Calculated properties

Task: estimate the HSE06 result for InKIBr2 in P1, #1.
Answer: excess enthalpy over a mechanical mixture of R3 KInI3 and R3 KInBr3 4.456 meV/atom

Task: estimate the r2SCAN+D3(BJ) result for In2K2IBr5 in P1, #1.
Answer: excess enthalpy over a mechanical mixture of R3 KInI3 and R3 KInBr3 3.970 meV/atom